HSE gives defect complex of an oxygen vacancy and an added fluorine atom near the a-HfO₂/a-SiO₂ heterointerface (1.5 Å into the a-SiO₂ from interface 1) (remark: one site in one model) a spin-only total magnetic moment of the supercell, charge state +1 of 0.00 μB, a shortest bond length of the F atom, to Si, charge state +1 of 1.636 angstrom and an intrinsic atomic orbital (IAO) partial charge of F in charge state +1 of -0.48 e.